Computed values

Formula  Symmetry  System  Functional  Remark  Result
bare Ta(110)  -  W atom (in C5O5W; bonded to 5 C, and to 2 Ta of the surface) of reacted W(CO)6 (split into C5O5W (on Ta) and CO (on Ta)), coverage 0.81 per nm²  r2SCAN on r2SCAN+rVV10 geometries  other products may be lower  ground-state Bader charge of W 1.25 e; Bader charge of W with the core hole (hole charge included) 0.84 e; ΔN$_{Bader}$ of the adsorbate (core-hole state minus ground state, overestimates charge transfer) 1.04
ZnSe  -  In$_{Zn}$, defect charge +1, conc. 1E20 cm-3, temp. 300 K, relaxation-time approx., w/o free-carrier scattering  HSE06 (partly with r2SCAN force constants) + T-matrix and Boltzmann transport  the same calculation in r2SCAN missed its lab check on dopants that give free carriers; the defect's scattering is probably a little low  phonon frequency at 50% cumulative lattice thermal conductivity 1.4 THz; phonon mean free path at 50% cumulative thermal conductivity 90 nm
amorphous In-Zn oxide (In:Zn = 1:2)  -  In atom (bonded to 6 O at 2.11 to 2.34 Å), defect-free, quenched sample 3  LAK on r2SCAN geometries  such values missed their lab check, which had only other elements; a learned potential made the glass; the sign means little, as η is near 1  ¹¹⁵In NMR quadrupolar coupling parameter C_Q 165 MHz
ZrO$_2$ + 12.5 at.% Sc (cation basis), orthorhombic Pbca, antipolar, with 3.12% of O sites empty to balance the dopant charge  -  epitaxially strained to the (001) plane of the polar phase at 0% biaxial strain, in its own lowest-energy orientation, single Zr$_{28}$Sc$_4$O$_{62}$ SQS  DFT-r2SCAN  not checked against measurements  minimum pseudocubic lattice parameter 5.074 angstrom; intermediate pseudocubic lattice parameter 5.109 angstrom; longest pseudocubic lattice constant 5.251 angstrom
amorphous In-Ga-Zn-O (In:Ga:Zn = 1:1:2)  -  Zn atom (bonded to 4 O; 3.24 Å from the defect) at an O vacancy holding two H (charge 0; as two H on metals; the missing O was bonded to 2 In and 2 Zn; nearest metals Zn at 1.8 Å, In at 2.2 Å, In at 2.4 Å, Zn at 2.6 Å and Ga at 3.3 Å)  DFT-r2SCAN  not checked against measurements; a learned potential made the glass; with the core hole its sign may differ  initial-state contribution to the Zn 1s binding energy shift from the average over Zn atoms in the defect-free film 0.43 eV; Zn 1s BE shift (initial state only, same atom, defective minus pristine) 0.02 eV
m-ZrO$_2$ (001) slab in vacuum (P21/c, 6 cation layers)  -  unpassivated slab, 2×1 in-plane supercell, 1 Ti in place of Zr per 54 Å², dopants in the second cation plane  r2SCAN on r2SCAN+rVV10 geometries  the same calculation in r2SCAN+rVV10 missed its lab check  segregation energy relative to the slab center (negative = favorable) -0.230 eV per Ti
sinoite (Si$_2$N$_2$O)  -  (C$_{N}$ + C$_{N}$) complex, charge -1, spin 1/2, about C1 symmetry, nucleus: Si with 1 O at 1.64 Å, 2 N at 1.74 to 1.75 Å and 1 C at 1.76 Å, 4.47 Å from the atom with the most spin  DD-PBE0 on HSE06 geometries  -  site spin magnetisation (Voronoi-cell integration) 0.016 electrons
hydroxylated wurtzite ZnO(10-10) with 3.0 terminal OH, 3.0 bridging OH and 3.0 H$_2$O per nm²  -  reaction O-H* + Zr(NMe2)4 → O-Zr(NMe2)3* + HNMe2 (first ligand exchange), 1.34 nm² slab cell  r2SCAN+rVV10  -  change in zero-point energy from the separated reactants to the separated products 0.01 eV
hydrogen interstitial in low-density a-InGaZnO$_4$ with a density of 4.75 g cm⁻³  -  structure 5, 168 atoms per cell  r2SCAN + transition-state theory  a learned potential made the glass; not checked against measurements  D(H⁺)/D(D⁺) at 100 °C 2.2; D(H⁺)/D(D⁺) at 200 °C 1.9
m-ZrO$_2$  -  (La$_{Zr}$ + Ta$_{Zr}$) complex, charge +1, spin 1/2, about C1 symmetry, nucleus: O with 3 Zr at 2.06 to 2.16 Å, 2.79 Å from the atom with the most spin  PBEsol on HSE06 geometries  a lower, rearranged state exists  ¹⁷O A$_{iso}$ -2.49 MHz; A$_{dip}$(¹⁷O) (A∥ = A$_{iso}$ + 2A_dip) -5.48 MHz; site spin magnetisation (Voronoi-cell integration) 0.034 electrons
SiO$_2$-capped Si$_{0.75}$Ge$_{0.25}$(110) pseudomorphically strained to silicon  -  Si dangling bond (backed by two O and one Si) with B in place of the Si (charge 0; 1.1 Å into the amorphous SiO2 from the interface; nearest its centre are B at 0.0 Å, O at 1.4 Å and O at 1.4 Å) in a stack  PBEsol on HSE06 geometries  atoms' shifts narrowly missed their lab check; one small model of the interface  mean initial-state Si 2p core-level shift (CLS) in binding energy due to the defect for 2 atoms at 3.6 Å from its centre -0.01 eV; defect-induced O 1s core-level binding-energy shift without final-state effects, for an individual atom 3.6 Å from the defect centre 0.03 eV; defect-induced O 1s core-level binding-energy shift without final-state effects, for an individual atom 3.7 Å from the defect centre 0.02 eV; defect-induced Ge 2p core-level binding-energy shift without final-state effects, for an individual atom 3.8 Å from the defect centre -0.02 eV; defect-induced O 1s core-level binding-energy shift without final-state effects, for an individual atom 3.9 Å from the defect centre -0.01 eV; defect-induced O 1s XPS binding energy shift in the initial-state approximation for the one atom of the lower-valued of 2 types located 4.0 Å from the center of the defect 0.09 eV
silicon nitride wet-etch step in which aqueous HF with H$_3$PO$_4$ breaks the Si-N bond of the model cluster Si(NH$_2$)(OH)$_2$-NH$_2$  -  3 more waters included explicitly, 1 mol dm⁻³ etchant with its components already associated, proceeds associatively  r2SCAN-D4/SMD//B3LYP-D4  this method missed its lab check; ωB97M-V's Si-N barriers are far below those from measured etch rates  Gibbs free energy barrier at 25 °C (largest rise from the reactants or any preceding minimum) 56.5 kJ mol⁻¹; common logarithm of the transition-state theory (TST) rate per bond per second with 1 molar pre-associated etchant at 25 °C 2.9
β-Ga2O3  C2/m  Al on Ga's site next to Si on Ga's site, charge +1, at a 6-fold site of Ga and a 4-fold site of Ga, Cs symmetry, local vibrational mode: the highest of 4, mainly a stretch of O-Si  DFT-r2SCAN  -  modal KE fraction (O neighbour, 1.65 Å from defect Si) 0.43; mode kinetic energy fraction on the defect Si 0.36; modal KE fraction (O neighbour, 1.66 Å from defect Si) 0.08
fluorinated bixbyite In$_2$O$_3$(111) with 3.4 F/nm²  -  ligand transfer F* + AlCl(CH3)2 → Cl* + AlF(CH3)2, which hands Cl to a top In atom (originally bonded to 3 O and 3 F), lateral cell area of 1.78 nm²  ωB97M-V//r2SCAN+rVV10  not checked against measurements  ΔE (separated reactants → separated products) -0.64 eV; reaction energy with products still adsorbed, relative to the separated reactants -2.87 eV; desorption energy (E$_{des}$) of the gas-phase product 2.23 eV
gaseous SnH3(CF3)  -  name: trihydrido(trifluoromethyl)tin  G0W0@ωB97X-D3(BJ)//ωB97X-D3(BJ)  not checked against measurements  ionisation energy of occupied level 2, counted from the highest, degenerate levels grouped 12.6 eV; ionisation energy of occupied level 3, counted from the highest, degenerate levels grouped 15.0 eV; ionisation energy of occupied level 4, counted from the highest, degenerate levels grouped 15.6 eV; ionisation energy of occupied level 5, counted from the highest, degenerate levels grouped 16.6 eV; ionisation energy of occupied level 6, counted from the highest, degenerate levels grouped 17.1 eV; ionisation energy of occupied level 7, counted from the highest, degenerate levels grouped 19.6 eV
V_N defect in the interface region of HfO$_2$ on GaN(0001)  -  3.5 Å into the GaN from interface 2 (N-face (000-1) GaN against HfO$_2$), site bonded to 4 Ga  DFT-HSE06  one site in one model; a metastable level; this method missed its lab check  ε(+2/+1) − E$_{VBM}$, a-HfO$_2$ 1.37 eV; E$_C$ − E$_t$ (+2/+1, a-HfO$_2$) 4.19 eV; Fermi level position above the GaN VBM where the stable charge state changes between 0 and -1 3.04 eV; distance below the GaN CBM of the Fermi level at which charge states 0 and -1 have equal formation energy 0.17 eV; ε(0/-1) − E$_{VBM}$, a-HfO$_2$ 3.69 eV; E$_C$ − E$_t$ (0/-1, a-HfO$_2$) 1.87 eV
a-SiO$_2$ with OH:Si = 1:6 (Si$_{36}$O$_{75}$H$_6$ cell)  -  reaction Si-O + CH3OH → Si-OCH3 + H-O of one molecule with one Si-O bond, encounter complex before reaction at one typical 1.61 Å bond, first shell of attacked Si: 4 O, of departing O: 2 Si, angle at O 156°  r2SCAN+rVV10  the glass is a bond-switching model  Bader charge on the attacked Si atom 3.27 e; partial charge (Bader) on the leaving O -1.63 e; Bader effective charge of the O atom originating from the molecule -1.20 e; AIM charge on the hydrogen atom being transferred 0.63 e
C-type Y$_2$O$_3$  -  (Ge$_{Y}$ + H$_{i}$) complex, charge +1, spin 1/2, on the Y site with 6 O at a mean 2.28 Å, about C1 symmetry, nucleus: O with 1 Ge at 1.85 Å and 3 Y at 2.33 to 2.54 Å, 1.85 Å from the atom with the most spin  DD-PBE0 on HSE06 geometries  this charge is never the stable one  ¹⁷O A$_{iso}$ -68.7 MHz; A$_{dip}$(¹⁷O) (A∥ = A$_{iso}$ + 2A_dip) -20.2 MHz; nuclear quadrupole coupling constant of ¹⁷O -5.01 MHz; site spin magnetisation (Voronoi-cell integration) 0.120 electrons
the gas-phase addition Mo((CH3)3CN)2Cl2 + SiH4 → Mo((CH3)3CNH)((CH3)3CN)(SiH3)Cl2  -  -  ωB97M-V//ωB97X-D3(BJ)  not checked against measurements  H(products) − H(reactants) at 298 K -17.4 kJ mol⁻¹; Gibbs free energy change for the reaction at 100 °C and 1 bar 39.5 kJ mol⁻¹; Gibbs free energy change for the reaction at 200 °C and 1 bar 54.5 kJ mol⁻¹; Gibbs free energy change for the reaction at 300 °C and 1 bar 69.3 kJ mol⁻¹; Gibbs free energy change for the reaction at 400 °C and 1 bar 83.8 kJ mol⁻¹
non-crystalline In-Ga oxide of metal composition In:Ga = 1:1  -  O atom (bonded to 2 In and 2 Ga at 1.87 to 2.47 Å), no defects, quench #8  LAK on r2SCAN geometries  such values missed their lab check; a learned potential made the glass  oxygen-17 quadrupolar coupling C_Q -3.38 MHz
MgO  -  Au$_{Mg}$, charge +2, spin 1/2, about D4h symmetry, nucleus: O with 1 Au at 2.02 Å and 5 Mg at 2.15 to 2.26 Å, 2.02 Å from the atom with the most spin, mean of 4 alike  r2SCAN on HSE06 geometries  in a test radical the isotropic part was over 25% off the all-electron value  ¹⁷O A$_{iso}$ -10.3 MHz; A$_{dip}$(¹⁷O) (A∥ = A$_{iso}$ + 2A_dip) -5.06 MHz
amorphous Si$_{28}$B$_6$P$_4$O$_{75}$ (BPSG, 3 B : 2 P : 14 Si)  -  reaction P=O + H2 → P(H)-OH of one molecule with one P=O bond, at a 1.45 Å bond chosen as representative, where the P under attack has four O neighbors at 1.45, 1.57, 1.57 and 1.58 Å and the O of the double bond is bonded to 1 P  rev-vdW-DF2 on r2SCAN+rVV10 geometries  not checked against measurements; the glass is a bond-switching model  E(pre-reaction complex) − E(empty glass) − E(free molecule) -0.09 eV
H-passivated Si(100)-2×1 (one H on every dimer atom) after an uptake of 2.5 HF/nm²  -  recoil ejection of F from the surface, T = 0 K, cell area A = 1.18 nm², outward recoil ⊥ surface, outermost F bound to 1 surface Si  r2SCAN+rVV10 on r2SCAN geometries  the same calculation in r2SCAN missed its lab check on differences between elements' cohesive energies  neutral F removal energy at frozen geometry 6.69 eV
clean W(110)  -  ordered monolayer of the carboxylic acid C13H23F3O2 (R-COOH → RCOO* + ½ H2, R = 12,12,12-trifluorododecyl), 3.54 × 10¹⁴ molecules/cm², 1 per cell  rev-vdW-DF2  not checked against measurements  WF of the uncoated surface 5.07 eV
α-cristobalite SiO2(101) with 4.9 single silanols per nm²  -  reaction O-H* + Mn(iPr-amd)2 → O-Mn(iPr-amd)* + HiPr-amd (first ligand exchange; iPr-amd = N,N'-diisopropylacetamidinato), 1.63 nm² cell  HSE06-D3(BJ)//r2SCAN+rVV10  not checked against measurements  precursor-state adsorption energy before reaction (negative = bound) -1.35 eV
*CHCHCCHCCH → *CHCHCCHCC + *H over Ir(100)  -  -  harmonic transition-state theory on RPBE//rev-vdW-DF2  -  log10 k$_{fwd}$ (s⁻¹) at 200 °C 4.1; log10 k$_{fwd}$ (s⁻¹) at 300 °C 5.7; log10 k$_{fwd}$ (s⁻¹) at 400 °C 6.9; log₁₀(k_−1/s⁻¹), reverse step, per site with θ = 1 for each reacting adsorbate, T = 300 °C 6.4
O vacancy near the interface of SiO$_2$ deposited on the polar faces of Al$_{0.25}$Ga$_{0.75}$N  -  5.8 Å into amorphous SiO$_2$ from interface 2 (N face, (000-1), of Al$_{0.25}$Ga$_{0.75}$N), site bonded to 2 Si, E$_F$ at the Al$_{0.25}$Ga$_{0.75}$N VBM, relative to O$_2$ molecules  DFT-HSE06  one site in one model; a nearby site is lower; a lower state of another sort isn't counted; not converged with the cell's size; not checked against measurements  defect formation energy E$_f$ for q = +2 2.72 eV
MgZnSe2  P-4m2  Re on Zn's site, an ordered alloy  r2SCAN+rVV10 with HSE06 band edges  spin-orbit coupling matters here, and is left out; less sure for a partly filled d or f shell; a charge may not be stable; an unsure finite-size correction; the host's gap may be too narrow  charge-state transition level (+2/+3) referenced to the VBM 0.26 eV; charge-state transition level (+2/+3) under the CBM 2.68 eV
the aqueous oxidation of the Ge-Ge bond of Ge(OGeH3)2(GeH3)-GeH3 (a cluster model of germanium under its native oxide) by H2O2  -  3 further explicit waters, etchant at 1 mol/L, multistep oxidation  ωB97M-V/SMD//B3LYP-D4  this method missed its lab check  Gibbs free energy of the reactant complex relative to the separated reactants at 25 °C 18.3 kJ mol⁻¹; relative Gibbs energy of the intermediate adduct (25 °C, separated reactants taken as zero) 87.8 kJ mol⁻¹; relative Gibbs energy of TS2 at 25 °C (forming Ge–O, breaking Ge–Ge and O–O, separated reactants = 0) 130.9 kJ mol⁻¹; G(product complex) − G(separated reactants) at 25 °C -366.0 kJ mol⁻¹
baddeleyite-type HfO$_2$  -  (Si$_{Hf}$ + Si$_{Hf}$) complex, defect charge -1, electron spin 1/2, point symmetry ~C1  PBEsol on HSE06 geometries  this charge is never the stable one  sum of Hf atomic spin populations 0.05 electrons; sum of O atomic spin populations 0.38 electrons; sum of Si atomic spin populations 0.56 electrons
Ta(CH$_3$O)$_4$(NH)* + CH$_3$OH* formation from Ta(CH$_3$OH)(CH$_3$O)$_4$(NH)* on the (10-11) plane of ε-TaN with a terminating N layer  -  -  optB88-vdW//rev-vdW-DF2  the same calculation in rev-vdW-DF2 missed its lab check; an earlier saddle may be higher; no saddle was found on the path  E$_a$ along the proposed path (from the adsorbed reactant) 0.12 eV
amorphous In-Ga-Zn-O (In:Ga:Zn = 2:1:1)  -  H on metal at an O vacancy holding one H (charge -1; with two electrons trapped on metals)  DFT-r2SCAN  such values missed their lab check, which had only other elements; a learned potential made the glass; most sites may ionize in a larger cell; some sites aren't minima in HSE06; some sites include a lasting rearrangement of the glass; most sites are probably less stable than at charge +1  ²H C_Q magnitude (mean of 34 sites) 0.059 MHz; smallest absolute ²H quadrupole coupling constant C_Q among 34 sites 0.025 MHz; max abs(C_Q) for ²H over 34 sites 0.093 MHz; 1σ width of the distribution of ²H quadrupolar coupling (C_Q) magnitudes over 34 sites 0.018 MHz; average absolute quadrupolar coupling constant C_Q of H-2, 3 sites bonded to 1 In 0.056 MHz; average absolute quadrupolar coupling constant C_Q of H-2, 5 sites bonded to 2 In 0.052 MHz